Simulation summary

With scalar-relativistic r2SCAN, we obtain for an isolated neutral Cr–Ru atom pair (lowest electronic state found, head-on collision, by centre-of-mass energy) (remark: not checked against measurements) a distance of closest approach (at 1 eV) of 1.563 Å, a distance of closest approach (at 3 eV) of 1.499 Å, a distance of closest approach (at 10 eV) of 1.373 Å, a distance of closest approach (at 30 eV) of 1.213 Å, a distance of closest approach (at 100 eV) of 0.998 Å and a distance of closest approach (at 300 eV) of 0.797 Å.

With scalar-relativistic PBE0, we obtain for an isolated neutral La–Bi atom pair (lowest electronic state found, head-on collision, by centre-of-mass energy) (remark: not checked against measurements; lacks spin-orbit coupling, which matters here) a distance of closest approach (at 1 eV) of 2.246 Å, a distance of closest approach (at 3 eV) of 2.150 Å, a distance of closest approach (at 10 eV) of 1.949 Å, a distance of closest approach (at 30 eV) of 1.686 Å and a distance of closest approach (at 100 eV) of 1.352 Å.

Calculations on an isolated neutral Ar–K atom pair (lowest electronic state found, head-on collision, by centre-of-mass energy) with scalar-relativistic MP2 (remark: not checked against measurements) yield a distance of closest approach (at 1 eV) of 2.383 Å, a distance of closest approach (at 3 eV) of 2.074 Å, a distance of closest approach (at 10 eV) of 1.724 Å, a distance of closest approach (at 30 eV) of 1.376 Å, a distance of closest approach (at 100 eV) of 0.989 Å and a distance of closest approach (at 300 eV) of 0.724 Å.

With scalar-relativistic r2SCAN, we obtain for an isolated neutral Co–Zr atom pair (lowest electronic state found, head-on collision, by centre-of-mass energy) (remark: not checked against measurements) a distance of closest approach (at 300 eV) of 0.795 Å, a distance of closest approach (at 1000 eV) of 0.595 Å and a distance of closest approach (at 3000 eV) of 0.4143 Å.

Calculations on an isolated pair of neutral Fe and Xe atoms (lowest electronic state found, head-on collision, by centre-of-mass energy) with scalar-relativistic LDA (remark: not checked against measurements) yield a distance of closest approach (at 1 eV) of 2.131 Å, a distance of closest approach (at 3 eV) of 1.890 Å, a distance of closest approach (at 10 eV) of 1.636 Å, a distance of closest approach (at 30 eV) of 1.386 Å, a distance of closest approach (at 100 eV) of 1.101 Å and a distance of closest approach (at 300 eV) of 0.865 Å.

With scalar-relativistic Hartree-Fock, we obtain for a free pair of neutral molybdenum atoms (lowest electronic state found, head-on collision, by centre-of-mass energy) (remark: not checked against measurements) a distance of closest approach (at 3 eV) of 1.966 Å, a distance of closest approach (at 10 eV) of 1.604 Å, a distance of closest approach (at 30 eV) of 1.362 Å, a distance of closest approach (at 100 eV) of 1.120 Å, a distance of closest approach (at 300 eV) of 0.906 Å and a distance of closest approach (at 1000 eV) of 0.672 Å.

With scalar-relativistic Hartree-Fock, we obtain for an isolated neutral Ag–In atom pair (lowest electronic state found, head-on collision, by centre-of-mass energy) (remark: not checked against measurements) a distance of closest approach (at 1 eV) of 2.229 Å, a distance of closest approach (at 3 eV) of 2.041 Å, a distance of closest approach (at 10 eV) of 1.772 Å, a distance of closest approach (at 30 eV) of 1.516 Å, a distance of closest approach (at 100 eV) of 1.236 Å and a distance of closest approach (at 300 eV) of 0.971 Å.

Calculations on an isolated neutral S–As atom pair (lowest electronic state found, head-on collision, by centre-of-mass energy) with scalar-relativistic MP2 (remark: not checked against measurements) yield a distance of closest approach (at 1000 eV) of 0.509 Å.

Calculations on an isolated neutral Sr–In atom pair (lowest electronic state found, head-on collision, by centre-of-mass energy) with scalar-relativistic r2SCAN (remark: not checked against measurements) yield a distance of closest approach (at 1000 eV) of 0.688 Å and a distance of closest approach (at 3000 eV) of 0.4834 Å.

Calculations on an isolated neutral Ca–Nb atom pair (lowest electronic state found, head-on collision, by centre-of-mass energy) with scalar-relativistic LDA (remark: not checked against measurements) yield a distance of closest approach (at 1000 eV) of 0.566 Å and a distance of closest approach (at 3000 eV) of 0.3878 Å.

Calculations on an isolated neutral K–V atom pair (lowest electronic state found, head-on collision, by centre-of-mass energy) with scalar-relativistic LDA (remark: not checked against measurements) yield a distance of closest approach (at 1 eV) of 1.913 Å, a distance of closest approach (at 3 eV) of 1.712 Å, a distance of closest approach (at 10 eV) of 1.470 Å, a distance of closest approach (at 30 eV) of 1.220 Å, a distance of closest approach (at 100 eV) of 0.930 Å and a distance of closest approach (at 300 eV) of 0.706 Å.

With scalar-relativistic MP2, we obtain for an isolated neutral F–Si atom pair (lowest electronic state found, head-on collision, by centre-of-mass energy) (remark: not checked against measurements) a distance of closest approach (at 1000 eV) of 0.3296 Å and a distance of closest approach (at 3000 eV) of 0.1987 Å.